Simulation summary

crystal & symmetry & theory & spin moment of Mo [μB] \\
\hline
β-dimolybdenum nitride & - & optB88-vdW & 0.00 \\
GaMo4S8 & F-43m & SCAN & 0.17 \\
Mo$_5$Ge$_3$ & #193 & HSE06+D3 & 0.43 \\
molybdenum tribromide & #59 & vdW-DF2 & 1.76 \\
δ-molybdenum mononitride & #186 & PBE+D3 & 0.00 \\
dimolybdenum trisulfide & #11 & PBE & 0.00 \\